Simulation summary

MnNi3Ga2 [P-3m1, trigonal] / PBEsol / net moment: 0.6 μB/atom
Ag3PS4 [I-42m, tetragonal] / r2SCAN+D4+SOC / mean electron mass: 0.23 m_e